[HSE06] monoclinic Ga2O3, S-N pair (S_O–N_O), charge 0, spin 1/2, on the O site with 3 Ga at a mean 1.91 Å and the O site with 3 Ga at a mean 1.87 Å, about C1 symmetry, nucleus: Ga with 1 N at 1.94 Å and 5 O at 1.95 to 2.14 Å, 1.94 Å from the atom with the most spin (remark: this charge is never the stable one; the isotropic part lacks core polarization): ⁶⁹Ga isotropic hyperfine coupling = -112 MHz, ⁶⁹Ga anisotropic hyperfine parameter b (A∥ = a + 2b) = 1.79 MHz
[r2SCAN on HSE06 geometries] wurtzite GaN, Li-Li pair (Li_i–Li_Ga), charge +1, spin 1, about Cs symmetry, nucleus: Ga with 4 N at 1.93 to 1.94 Å, 1.94 Å from the atom with the most spin (remark: the isotropic part lacks core polarization; in a test radical the isotropic part was over 25% off the all-electron value): ⁶⁹Ga isotropic hyperfine coupling = -45.4 MHz, ⁶⁹Ga anisotropic hyperfine parameter b (A∥ = a + 2b) = 0.89 MHz